Computed values

NaInW₂O₈ (space group P2/c) / DFT (r2SCAN) / mass per unit volume 7.11 g cm⁻³ / decomposition energy ΔEd (compound minus competing phases) -33 meV per atom / atomization energy per atom 5.76 eV per atom; vs experimental value: density 7.01 g/cm³ (single crystal)
Nb₃AlB₈ (space group P6/mmm) / DFT (r2SCAN) / mass per unit volume 5.97 g cm⁻³ / decomposition energy ΔEd (compound minus competing phases) 43 meV per atom / atomization energy per atom 6.61 eV per atom / DOS at the Fermi level 0.27 per eV per atom
Cu₂MgSnSe₄ (space group I4̄) / DFT (r2SCAN) / mass per unit volume 5.07 g cm⁻³ / decomposition energy ΔEd (compound minus competing phases) 21 meV per atom / atomization energy per atom 3.47 eV per atom; vs experimental value: Cu2MgSnSe4 (tetragonal, I-42m): density 5.188 g/cm³ (directly measured density)
Ni₄InSb (space group P6̄m2) / DFT (r2SCAN) / mass per unit volume 9.60 g cm⁻³ / decomposition energy ΔEd (compound minus competing phases) 105 meV per atom / atomization energy per atom 3.99 eV per atom / DOS at the Fermi level 0.63 per eV per atom
Mn₂₄Fe₅ (space group Fmm2) / DFT (r2SCAN) / mass per unit volume 6.69 g cm⁻³ / decomposition energy ΔEd (compound minus competing phases) 120 meV per atom / atomization energy per atom 3.36 eV per atom / DOS at the Fermi level 0.82 per eV per atom
Sr₃Pt₃Zn₂ (space group Cmcm) / DFT (r2SCAN) / mass per unit volume 8.79 g cm⁻³ / decomposition energy ΔEd (compound minus competing phases) 31 meV per atom / atomization energy per atom 3.96 eV per atom / DOS at the Fermi level 0.35 per eV per atom
Ba₇SnTa₃₂O₈₈ (space group P312) / DFT (r2SCAN) / mass per unit volume 8.01 g cm⁻³ / decomposition energy ΔEd (compound minus competing phases) 13 meV per atom / atomization energy per atom 7.23 eV per atom
Sr₄Ga₃Si (space group Pmm2) / DFT (r2SCAN) / mass per unit volume 4.02 g cm⁻³ / decomposition energy ΔEd (compound minus competing phases) 24 meV per atom / atomization energy per atom 3.05 eV per atom / DOS at the Fermi level 0.71 per eV per atom
Cd₅Al₂Te₈ (space group I4̄m2) / r²SCAN+rVV10 / mass per unit volume 5.44 g cm⁻³ / decomposition energy ΔEd (compound minus competing phases) 15 meV per atom / atomization energy per atom 2.80 eV per atom
MoGa31Sb8As24 (space group Cm) / r²SCAN+rVV10 / mass per unit volume 5.44 g cm⁻³ / decomposition energy ΔEd (compound minus competing phases) 68 meV per atom / atomization energy per atom 3.37 eV per atom / DOS at the Fermi level 0.01 per eV per atom
InNbO4 (space group P2/c) / r²SCAN+rVV10 / mass per unit volume 6.27 g cm⁻³ / decomposition energy ΔEd (compound minus competing phases) -58 meV per atom / atomization energy per atom 6.03 eV per atom
K₂Pd₂Ge (space group I4/mmm) / r²SCAN+rVV10 / mass per unit volume 4.72 g cm⁻³ / decomposition energy ΔEd (compound minus competing phases) 171 meV per atom / atomization energy per atom 3.11 eV per atom / DOS at the Fermi level 0.58 per eV per atom
Ag₂MgGeO₄ (space group Pc) / DFT (r2SCAN) / mass per unit volume 5.66 g cm⁻³ / decomposition energy ΔEd (compound minus competing phases) 41 meV per atom / atomization energy per atom 4.30 eV per atom
CoIr₃ (space group Pm3̄m) / DFT (r2SCAN) / mass per unit volume 19.49 g cm⁻³ / decomposition energy ΔEd (compound minus competing phases) 42 meV per atom / atomization energy per atom 6.48 eV per atom / DOS at the Fermi level 0.90 per eV per atom
WMnB2 (space group Amm2) / DFT (r2SCAN) / mass per unit volume 11.30 g cm⁻³ / decomposition energy ΔEd (compound minus competing phases) -11 meV per atom / atomization energy per atom 6.33 eV per atom / DOS at the Fermi level 0.20 per eV per atom
GeTeCl2 (space group Pnna) / r²SCAN+rVV10 / mass per unit volume 3.56 g cm⁻³ / decomposition energy ΔEd (compound minus competing phases) 36 meV per atom / atomization energy per atom 3.00 eV per atom
Sr₈Nb₈O₂₄N (space group Pmm2), non-spin-polarized / DFT (r2SCAN) / mass per unit volume 5.80 g cm⁻³ / atomization energy per atom 6.39 eV per atom / DOS at the Fermi level 0.196 per eV per atom
InGaAl2O6 (space group Cm) / r²SCAN+rVV10 / mass per unit volume 5.19 g cm⁻³ / decomposition energy ΔEd (compound minus competing phases) 72 meV per atom / atomization energy per atom 5.66 eV per atom
Rb₂PtAs₂ (space group Cmcm) / DFT (r2SCAN) / mass per unit volume 5.53 g cm⁻³ / decomposition energy ΔEd (compound minus competing phases) 7 meV per atom / atomization energy per atom 3.19 eV per atom
Zr₇TaN₈ (space group Fm3̄m) / DFT (r2SCAN) / mass per unit volume 8.16 g cm⁻³ / decomposition energy ΔEd (compound minus competing phases) 59 meV per atom / atomization energy per atom 7.20 eV per atom / DOS at the Fermi level 0.35 per eV per atom
LaY₇O₁₂ (space group C2/c) / DFT (r2SCAN) / mass per unit volume 5.16 g cm⁻³ / decomposition energy ΔEd (compound minus competing phases) 13 meV per atom / atomization energy per atom 7.18 eV per atom
Hf₂CoP (space group P2₁/m) / DFT (r2SCAN) / mass per unit volume 11.57 g cm⁻³ / decomposition energy ΔEd (compound minus competing phases) 22 meV per atom / atomization energy per atom 6.13 eV per atom / DOS at the Fermi level 0.60 per eV per atom
TiWRe₂ (space group Fm3̄m) / r²SCAN+rVV10 / mass per unit volume 16.70 g cm⁻³ / decomposition energy ΔEd (compound minus competing phases) -71 meV per atom / atomization energy per atom 7.72 eV per atom / DOS at the Fermi level 0.28 per eV per atom
orthorhombic WB, non-spin-polarized / DFT (r2SCAN) / mass per unit volume 15.62 g cm⁻³ / atomization energy per atom 7.44 eV per atom / DOS at the Fermi level 0.381 per eV per atom; vs experimental value: WB (tetragonal, I41/amd): cohesive energy 7.73 eV per atom (atomization energy from thermochemical data at 298 K); WB (β, Cmcm): density 16 g/cm³
La3PtSi3 (space group Imm2) / r²SCAN+rVV10 / mass per unit volume 6.90 g cm⁻³ / decomposition energy ΔEd (compound minus competing phases) 77 meV per atom / atomization energy per atom 5.68 eV per atom / DOS at the Fermi level 0.55 per eV per atom
YAl₂ (space group Fd3̄m) / DFT (r2SCAN) / mass per unit volume 3.92 g cm⁻³ / decomposition energy ΔEd (compound minus competing phases) -93 meV per atom / atomization energy per atom 4.35 eV per atom / DOS at the Fermi level 0.60 per eV per atom; vs experimental value: density 3.933 g/cm³ (X-ray density)
Ag₈Hg₁₆PdIn₇Se₃₂ (space group P1) / r²SCAN+rVV10 / mass per unit volume 6.97 g cm⁻³ / decomposition energy ΔEd (compound minus competing phases) 54 meV per atom / atomization energy per atom 2.60 eV per atom / DOS at the Fermi level 0.08 per eV per atom
ordered Ga₀.₅Al₀.₅N (space group P3m1) / DFT (r2SCAN) / mass per unit volume 4.75 g cm⁻³ / decomposition energy ΔEd (compound minus competing phases) 8 meV per atom / atomization energy per atom 5.14 eV per atom
Sr₃Au₈Sn₃ (space group Pnnm) / DFT (r2SCAN) / mass per unit volume 11.16 g cm⁻³ / decomposition energy ΔEd (compound minus competing phases) -5 meV per atom / atomization energy per atom 3.64 eV per atom / DOS at the Fermi level 0.30 per eV per atom
UO₃ (space group Pm3̄m) / r²SCAN+U / mass per unit volume 6.68 g cm⁻³ / decomposition energy ΔEd (compound minus competing phases) 24 meV per atom; vs experimental value: density 6.7 g/cm³ (δ, cubic)
In(IO₃)₂(OH)·H₂O (space group P1̄) / r²SCAN+rVV10 / mass per unit volume 4.76 g cm⁻³ / decomposition energy ΔEd (compound minus competing phases) 6 meV per atom / atomization energy per atom 3.39 eV per atom
TlEr₃Te₂ (space group C2/m) / r²SCAN+rVV10 / mass per unit volume 9.37 g cm⁻³ / decomposition energy ΔEd (compound minus competing phases) 12 meV per atom / DOS at the Fermi level 0.23 per eV per atom